{"formula": "V₂CAs₂", "sg": "R3̄m", "case": "+1.5% equibiaxial strain in (0001), other strain components zero", "xc": "rev-vdW-DF2", "strain energy [meV atom⁻¹]": 5.915, "average in-plane normal stress (+ tensile, − compressive) [GPa]": 4.261}
{"formula": "MgZn₅S₃Te₃", "sg": "P3m1", "case": "+1.5% strain along [112̄0], no Poisson relaxation", "xc": "PET-OMAD-S+D3(BJ) (machine-learned potential)", "strain energy [meV atom⁻¹]": 1.555, "σ (uniaxial, tension positive) [GPa]": 1.403}
{"formula": "B₂PAs", "sg": "I4̄2d", "case": "+1.6% strain along [001], no Poisson relaxation", "xc": "PET-MAD-S 1.6 (machine-learned potential)", "strain energy [meV atom⁻¹]": 2.846, "σ (uniaxial, tension positive) [GPa]": 4.517}
{"formula": "FeIr3", "sg": "Pm-3m", "case": "+2.25% biaxial strain in the (111) plane", "xc": "MACE-MPA-0 (machine-learned potential)", "strain energy [meV atom⁻¹]": 27.15, "average in-plane normal stress (+ tensile, − compressive) [GPa]": 12.93}
{"formula": "TiGeSe", "sg": "P4/nmm", "case": "+1% [100] uniaxial strain", "xc": "PBEsol", "strain energy [meV atom⁻¹]": 0.838, "σ (uniaxial, tension positive) [GPa]": 1.895}
{"formula": "RhCu₇", "sg": "Fm3̄m", "case": "(001) plane strained biaxially by -1%", "xc": "GFN1-xTB (tight binding)", "strain energy [meV atom⁻¹]": 0.386, "average in-plane normal stress (+ tensile, − compressive) [GPa]": -0.769}
{"formula": "Hg8SeTe7", "sg": "Pmm2", "case": "+2.4% biaxial strain in the (001) plane", "xc": "PET-OMAD-S (machine-learned potential)", "strain energy [meV atom⁻¹]": 3.281, "average in-plane normal stress (+ tensile, − compressive) [GPa]": 0.678}
{"formula": "Zr₃NiO", "sg": "Cmcm", "case": "(010) plane strained biaxially by +2.25%", "xc": "PBEsol", "strain energy [meV atom⁻¹]": 13.77, "average in-plane normal stress (+ tensile, − compressive) [GPa]": 6.162}
{"formula": "ZnTi2O4", "sg": "Fd-3m", "case": "+1% biaxial strain in the (111) plane", "xc": "PET-MAD-S 1.6 (machine-learned potential)", "strain energy [meV atom⁻¹]": 1.421, "average in-plane normal stress (+ tensile, − compressive) [GPa]": 2.190}
{"formula": "InGaO₃", "sg": "P6₁", "case": "-3% strain along [0001], no Poisson relaxation", "xc": "PBEsol", "strain energy [meV atom⁻¹]": 5.162, "σ (uniaxial, tension positive) [GPa]": -3.073}
{"formula": "Mg₄Pt₂GaSn", "sg": "P6̄m2", "case": "+1% strain along [11̄00], no Poisson relaxation", "xc": "SevenNet-0 (machine-learned potential)", "strain energy [meV atom⁻¹]": 0.837, "σ (uniaxial, tension positive) [GPa]": 1.392}
{"formula": "CI₄", "sg": "I4̄2m", "case": "-0.8% [110] uniaxial strain", "xc": "r²SCAN+D3(BJ)", "strain energy [meV atom⁻¹]": 0.116, "σ (uniaxial, tension positive) [GPa]": -0.093}
{"formula": "SnPt₂O₆", "sg": "C2/m", "case": "[001], [010] shear strain component = +1.5%", "xc": "r²SCAN+D3(BJ)", "strain energy [meV atom⁻¹]": 0.551, "shear stress [GPa]": 0.964}
{"formula": "Ge₄SPoTe₂", "sg": "Fmm2", "case": "(001) plane strained biaxially by +1.6%", "xc": "r2SCAN", "strain energy [meV atom⁻¹]": 3.239, "average in-plane normal stress (+ tensile, − compressive) [GPa]": 1.230}
{"formula": "CaCuO2", "sg": "Cmmm", "case": "+3% biaxial strain in the (010) plane, other dimensions held", "xc": "HSE06", "strain energy [meV atom⁻¹]": 18.80, "average in-plane normal stress (+ tensile, − compressive) [GPa]": 8.008}
{"formula": "HgTa₂O₆", "sg": "P4₂/mnm", "case": "(001) plane strained biaxially by +3%", "xc": "SevenNet-l3i5 (machine-learned potential)", "strain energy [meV atom⁻¹]": 16.81, "average in-plane normal stress (+ tensile, − compressive) [GPa]": 6.804}